[PBEsol] Cd2 Pb1 Se3 [#156]: volume = 31.2 Å^3/atom